Computed values

Crystal	Symmetry	Functional	Calculated minimum direct band gap [eV]
Mg3CdO4	P4/mmm	HSE06 hybrid DFT	4.343